DFT results

Within DFT-PBE, NiAs-type titanium monosulfide (spin-unpolarized) is found to have a bulk modulus B of 139 GPa.
LaNiSn2 in Cmcm was studied in DFT-r2SCAN, where its bulk modulus B equals 83 GPa.
CsMgBr3 in Pm-3m was studied in r2SCAN+rVV10, where its bulk modulus B equals 31 GPa.
Within DFT-r2SCAN, LiGd2Al in Fm-3m is found to have a bulk modulus B of 46 GPa.
K2PdC2 in P-3m1 was studied in r2SCAN+rVV10, where its bulk modulus B equals 40 GPa.
Within DFT-PBE, LiIr2Al in Fm-3m is found to have a bulk modulus B of 189 GPa.
Within DFT-PBE, Hf2BTe in P63/mmc is found to have a bulk modulus B of 123 GPa.
TaIr in Cmcm was studied in DFT-PBE, where its bulk modulus B equals 261 GPa.
Within DFT-r2SCAN, MgBeAl2 in Cmcm is found to have a bulk modulus B of 78 GPa.
YbMgAg in Pnma was studied in DFT-PBE, where its bulk modulus B equals 43 GPa.
LaB3O6 in R3 was studied in DFT-PBE, where its bulk modulus B equals 155 GPa.
Within DFT-PBE, Na3LiBr4 in Cmc21 is found to have a bulk modulus B of 18 GPa.
CaPd2Cd in Cmcm was studied in DFT-r2SCAN, where its bulk modulus B equals 81 GPa.
Within DFT-r2SCAN, CoSiTe in P21/c is found to have a bulk modulus B of 120 GPa.
LiVO3 in C2/m was studied in r2SCAN+rVV10, where its bulk modulus B equals 44 GPa.
samarium aluminate (SmAlO3) in Pnma was studied in DFT-PBE, where its bulk modulus B equals 179 GPa. As measured, SmAlO3 (Pnma) has a bulk modulus of 198 GPa (perovskite, isotropic aggregate).